| Formula | Symmetry | Case | Method | Remark | Result |
|---|---|---|---|---|---|
| MoSi2N4 | P63/mmc | - | r2SCAN+rVV10 | - | bulk modulus 138 GPa |
| Pb4Sn2TaAsO13 | C2 | (10-1) surface | r2SCAN | perhaps lowered by a distortion | specific surface energy 0.9 J/m^2 |
| Sr2MnTe6 | Amm2 | - | r2SCAN+rVV10 | - | computed energy gap 0.0 eV |
| MgMo2N3 | P63/mmc | spin-orbit: if heavy | r2SCAN | - | line resistivity at 8 nm linewidth and 300 K (square cross-section, r2SCAN with any spin-orbit coupling correction) 28.0 μΩ cm |
| (120)-oriented Ti2Ta2Ga5Sb3 surface | P2 | - | r2SCAN+rVV10 | - | specific surface energy 1.4 J/m^2 |
| CdZnSb2 | Pca21 | - | perturbation theory (r2SCAN) | - | clamped-ion permittivity ε_∞ used for AMSET transport calculations 21.5 |
| Zr7TiNb8O24N8 | P1 | - | HSE06 | - | enthalpy of formation -2.7 eV atom⁻¹ |
| TiMoSi4 | P4/mmm | - | PBEsol | - | enthalpy of formation -0.6 eV atom⁻¹ |
| TiTaRu4AlSi | R3m | - | HSE06 | - | enthalpy of formation -1.1 eV atom⁻¹ |
| (012)-oriented NbNiIr surface | Pnma | nonmagnetic calculation | r2SCAN | - | specific surface energy 2.5 J/m^2 |
| Cu3ScS4 | I-42m | - | r2SCAN | - | volume 19 A^3/atom |
| δ-Sb2Te | - | - | r2SCAN+rVV10, at 300 K with vibrations | - | r2SCAN volume at room temperature including vibrational effects 32.23 A^3/atom |
| (3-1-21)-oriented BaSr3In5Ga3Ge15 surface | R3 | - | r2SCAN | may be polar | specific surface energy 0.7 J/m^2 |
| Li2BeSnTe4 | I-4 | gap: own, wavelength: 248, period: 100, width: 30, height: 150 | Meep, on r2SCAN+rVV10 | - | WGP extinction ratio at 248 nm 43.7 dB; optical transmission through the wire-grid polarizer (WGP) at 248 nm 42 % |
| B9C2N9 | R3m | - | HSE06 | - | computed E_g^dir 7.04 eV; mass density 3.54 g/cm^3; energy relative to competing phases 88 meV/atom |
| Al2CS | I-42d | wavelength: 405, thickness: 400, diameter: 20, bias: 0.8, gap: HSE06, bands: semilocal | HSE06, without spin-orbit coupling | - | computed band gap energy E_g of the photodiode material 2.52 eV |
| (0001)-oriented SnAs2S2 surface | R-3m | - | r2SCAN+rVV10 | - | specific surface energy 0.1 J/m^2 |
| YMoO3 | Pnma | - | r2SCAN+U | - | bulk modulus 186 GPa |
| (110)-oriented ScNb13N surface | P4/mmm | - | r2SCAN | - | work function φ 4.4 eV |
| Ba4CaTiNb2O12 | R3m | - | r2SCAN | - | net magnetic moment μ 0.0 μ_B/atom |
| (111)-oriented CsCl-type CaPd surface | - | - | r2SCAN | - | specific surface energy 0.9 J/m^2 |
| AgBeAlO3 | P3m1 | - | r2SCAN | - | enthalpy of formation -2.4 eV atom⁻¹ |
| Li6NiV2O6F3 | P-31m | - | r2SCAN+U | - | net magnetic moment μ 0.1 μ_B/atom |
| Na2SeS4 | Pnma | - | r2SCAN | - | net magnetic moment μ 0.0 μ_B/atom |
| Po2Te3 | P3m1 | - | r2SCAN+rVV10 | - | mass density 7.52 g/cm^3; cohesive energy (E_coh) 2.50 eV atom⁻¹ |
| RbPd2P2 | C2/c | - | r2SCAN | - | bulk modulus 40 GPa |
| Ge19S22 | Amm2 | - | r2SCAN+D4 | - | computed energy gap 0.9 eV |
| Li5MgZnAs3 | P63mc | - | r2SCAN | - | volume 17 A^3/atom |
| (100)-oriented SrFe2O4 surface | P21/c | - | r2SCAN | - | ionization potential 4.1 eV |
| (211)-oriented MgCu3 surface | Pm-3m | - | r2SCAN | - | work function φ 4.1 eV |
| TiW3O8 | P3m1 | temperature: 300, grain: 50 | r2SCAN+U | - | largest principal value of the r2SCAN+U BTE lattice thermal conductivity tensor at room temperature 16.21 W/(m K); κ_l,avg (300 K, isotopically pure, BTE, r²SCAN+U) 14.32 W/(m K); 4-phonon to total scattering rate ratio τ_4ph⁻¹/τ_tot⁻¹ for heat-carrying modes (phonon BTE, r2SCAN+U, 300 K) 2.5 %; phonon mean free path at 50% cumulative lattice thermal conductivity at room temperature (BTE, r2SCAN+U) 107.8 nm; κ_ph,a (300 K, r2SCAN+U BTE) 16.21 W/(m K); lattice thermal conductivity along the b axis at room temperature (BTE, r2SCAN+U) 16.21 W/(m K) |
| Dy6ReO12 | P21/c | - | r2SCAN | - | bulk modulus 151 GPa |